At the HSE06 level, monoclinic FeSbSe (P2₁/c) shows a volume of 17.6 Å^3/atom.
According to HSE06, tetragonal Mg₄Ga₂N (I4₁/amd) has a mean density of states in a window of roughly ±0.4 eV centred on EF of 0.123 states/eV per atom.